First-principles data

## In2O3 with an amorphous structure, In atom (bonded to 6 O; 2.75 Å from the defect) at interstitial H (charge -1; as H on metal; nearest metals In at 1.9 Å, In at 2.0 Å, In at 2.8 Å, In at 2.8 Å and In at 3.3 Å)
DFT-r2SCAN results
remark: such values missed their lab check, which had only other elements; a learned potential made the glass; usually not the lowest form at this charge
quadrupole coupling constant C_Q of ¹¹⁵In: -243 MHz
asymmetry parameter η of the electric field gradient tensor: 0.31

## amorphous InGaZnO4 of low density (4.75 g/cm³), In atom (bonded to 5 O; 3.54 Å from the defect) at an O vacancy holding two H (charge +2; as one H on metal and a hydroxyl; the missing O was bonded to 1 In and 3 Zn; nearest metals Zn at 1.9 Å, In at 1.9 Å, Zn at 2.0 Å, Zn at 3.1 Å and Zn at 3.2 Å)
LAK on r2SCAN geometries results
remark: such values missed their lab check, which had only other elements; a learned potential made the glass
quadrupole coupling constant C_Q of ¹¹⁵In: 242 MHz

## a-In–Ga–Zn–O with cation ratio In:Ga:Zn = 5:1:3, In atom (with a share of the trapped electrons; neighbours O at 2.15, 2.18, 2.18 and 2.23 Å; nearest metal Ga at 2.99 Å; 2.12 Å from the defect) at an O vacancy (charge 0; the missing O was bonded to 2 In, 1 Ga and 1 Zn; nearest metals Ga at 1.8 Å, In at 2.1 Å, In at 2.1 Å, Zn at 2.5 Å and Ga at 3.5 Å)
HSE06 on r2SCAN geometries results
remark: such values missed their lab check, which had only other elements; a learned potential made the glass
quadrupole coupling constant C_Q of ¹¹⁵In: 250 MHz
asymmetry parameter η of the electric field gradient tensor: 0.36

## amorphous In-Zn oxide (In:Zn = 5:1), In atom (bonded to 5 O at 2.07 to 2.30 Å), defect-free, quenched sample 2
LAK on r2SCAN geometries results
remark: such values missed their lab check, which had only other elements; a learned potential made the glass
quadrupole coupling constant C_Q of ¹¹⁵In: -216 MHz